First-principles data

| Formula | Functional | Remark | log10 of the rate constant for desorption in s⁻¹ at 200 °C | log10 of the rate constant for desorption in s⁻¹ at 300 °C | log10 of the rate constant for desorption in s⁻¹ at 400 °C |
|---|---|---|---|---|---|
| Al/Ni-terminated NiAl(110) with adsorbed CO | detailed balance with unit sticking on r²SCAN+rVV10//rev-vdW-DF2 | the same calculation in rev-vdW-DF2 missed its lab check on binding energies | 0.7 | 3.3 | 5.0 |
| HN(CH3)2 surface species on a RuAl(100) slab with aluminum termination | detailed balance with unit sticking on optB88-vdW//rev-vdW-DF2 | the same calculation in rev-vdW-DF2 missed its lab check on binding energies | 5.4 | 7.4 | 8.7 |
| SiH2Cl2 adsorbate on a Ni/Si-terminated NiSi(010) slab (bulk axes b < a < c) | detailed balance with unit sticking on rev-vdW-DF2 | this method missed its lab check on binding energies | 6.9 | 8.6 | 9.8 |
| Si/Ti-terminated Ti5Si3(0001) with adsorbed HF | detailed balance with unit sticking on r²SCAN+rVV10//rev-vdW-DF2 | the same calculation in rev-vdW-DF2 missed its lab check on binding energies; run without spin, with rev-vdW-DF2's change with spin added; the program warned about an electronic state | 8.2 | 9.3 | 10.1 |
| Al/Ir-terminated IrAl(110) with adsorbed HN(CH3)2 | detailed balance with unit sticking on RPBE//rev-vdW-DF2 | the same calculation in rev-vdW-DF2 missed its lab check on binding energies | 12.9 | 13.5 | 14.0 |
| NHNH adsorbed on Pt(111) | detailed balance with unit sticking on r²SCAN+rVV10//rev-vdW-DF2 | the same calculation in rev-vdW-DF2 missed its lab check on binding energies | -2.7 | 0.7 | 3.2 |
| AlBrI2 surface species on an Al3Ta(110) slab with aluminum termination | detailed balance with unit sticking on RPBE//rev-vdW-DF2 | the same calculation in rev-vdW-DF2 missed its lab check on binding energies | 1.7 | 4.5 | 6.3 |
| SiCl2 surface species on a CoSi2(111) slab with silicon termination | detailed balance with unit sticking on r²SCAN+rVV10//rev-vdW-DF2 | the same calculation in rev-vdW-DF2 missed its lab check on binding energies | -11.4 | -6.5 | -3.1 |
| MoBr4 bound to the silicon-terminated (10-11) face of hexagonal-phase MoSi2 | detailed balance with unit sticking on RPBE//rev-vdW-DF2 | the same calculation in rev-vdW-DF2 missed its lab check on binding energies; the surface itself rearranges | 5.7 | 7.9 | 9.5 |
| HCl/Mo(110) | detailed balance with unit sticking on rev-vdW-DF2 | this method missed its lab check on binding energies; some starts fell apart, so it may be short-lived | 10.5 | 11.1 | 11.4 |
| MoO2Br adsorbed on the Mo/N-terminated (001) surface of β-Mo2N | detailed balance with unit sticking on r²SCAN+rVV10//rev-vdW-DF2 | the same calculation in rev-vdW-DF2 missed its lab check on binding energies | -42.1 | -31.5 | -24.0 |
| CO2 adsorbed on Si-terminated IrSi(011) (axes b < a < c) | detailed balance with unit sticking on rev-vdW-DF2 | this method missed its lab check on binding energies | 6.3 | 8.0 | 9.2 |
| SiCl4 adsorbed on δ-Ni2Si(100) (b < a < c setting) with Ni termination | detailed balance with unit sticking on r²SCAN+rVV10//rev-vdW-DF2 | the same calculation in rev-vdW-DF2 missed its lab check on binding energies | 4.7 | 6.6 | 8.0 |
| RuH2(PF3)4/Ru(0001) | detailed balance with unit sticking on r²SCAN+rVV10//rev-vdW-DF2 | the same calculation in rev-vdW-DF2 missed its lab check on binding energies; an adsorbed state has a lower form, perhaps behind a barrier; some starts fell apart, so it may be short-lived | 7.3 | 9.1 | 10.4 |
| Al/Rh-terminated RhAl(110) with adsorbed CH3CCC(CH3)O | detailed balance with unit sticking on r²SCAN+rVV10//rev-vdW-DF2 | the same calculation in rev-vdW-DF2 missed its lab check on binding energies | -12.2 | -6.7 | -2.8 |
| adsorbed SiCl4 on the silicon-terminated (210) surface of TiSi (indexed with b < c < a) | detailed balance with unit sticking on rev-vdW-DF2 | this method missed its lab check on binding energies | 10.4 | 11.2 | 11.8 |
| TiBr3 surface species on an Al3Ti(110) slab with aluminum termination | detailed balance with unit sticking on RPBE//rev-vdW-DF2 | the same calculation in rev-vdW-DF2 missed its lab check on binding energies; the program warned about an electronic state | 1.4 | 4.2 | 6.1 |
| CH2CNH surface species on a NiSi2(111) slab with silicon termination | detailed balance with unit sticking on r²SCAN+rVV10//rev-vdW-DF2 | the same calculation in rev-vdW-DF2 missed its lab check on binding energies | -4.6 | -0.6 | 2.3 |
| N/Ti-terminated TiN(100) with adsorbed TiI4 | detailed balance with unit sticking on RPBE//rev-vdW-DF2 | the same calculation in rev-vdW-DF2 missed its lab check on binding energies; an adsorbed state has a lower form, perhaps behind a barrier | 10.3 | 11.4 | 12.1 |
| atomic Cl adsorbed on W(110) | detailed balance with unit sticking on r²SCAN+rVV10//rev-vdW-DF2 | the same calculation in rev-vdW-DF2 missed its lab check on binding energies | -32.3 | -24.2 | -18.4 |
| Al/Sc-terminated Al3Sc(111) with adsorbed NO | detailed balance with unit sticking on RPBE//rev-vdW-DF2 | the same calculation in rev-vdW-DF2 missed its lab check on binding energies | -8.3 | -3.9 | -0.8 |
| CHCOH/Ni(111) | detailed balance with unit sticking on optB88-vdW//rev-vdW-DF2 | the same calculation in rev-vdW-DF2 missed its lab check on binding energies | -14.8 | -9.1 | -5.2 |
| SiCl(CH3)3/Ir(111) | detailed balance with unit sticking on rev-vdW-DF2 | this method missed its lab check on binding energies | 9.9 | 10.8 | 11.5 |
| adsorbed Ti(CH3)Cl3 on Si–Ti-terminated C54-TiSi2(131) (lattice constants ordered a < b < c) | detailed balance with unit sticking on RPBE//rev-vdW-DF2 | the same calculation in rev-vdW-DF2 missed its lab check on binding energies; some starts fell apart, so it may be short-lived | 3.7 | 6.2 | 8.0 |